First-principles data

Al3Ir (space group P63/mmc), free-standing 0.64 nm thick (11-20) film, 3 atomic layers, 300 K, current along [0001]
functional: RPBE on rescaled r2SCAN geometries
remark: not checked against measurements
conductance per unit width in the ballistic limit: 3.57 G₀/nm
area-specific ballistic conductance G_bal/A: 0.427 ×10¹⁵ S/m²
ballistic conductance per unit area normalised by its bulk value: 1.13
conductivity normalised by its bulk value at the same constant τ: 0.987